First-principles data

| Compound | Case | Method | Remark | Transition level above valence band of bixbyite In2O3 (+3/+2) [eV] |
|---|---|---|---|---|
| O vacancy with 2 added H atoms near the amorphous Al2O3/bixbyite In2O3(001) interface | depth into In2O3 (bixbyite) from interface 1: 2.4 Å | hybrid DFT (HSE06) | one site in one model; a metastable level; the passivant doesn't stay bonded at the defect; its depth differs with its charge; this method missed its lab check | 1.60 |